{"formula": "LaYNi₂B₂N₂", "sg": "P4mm", "xc": "r2SCAN", "shortest B–N bond length [angstrom]": 1.45, "shortest Ni–B bond length [angstrom]": 2.12, "shortest Y–N bond length [angstrom]": 2.44, "shortest La–N bond length [angstrom]": 2.49}
{"formula": "K3DyV2O8", "sg": "P-3m1", "xc": "r2SCAN", "shortest V–O bond length [angstrom]": 1.64, "shortest Dy–O bond length [angstrom]": 2.24, "shortest K–O bond length [angstrom]": 2.55}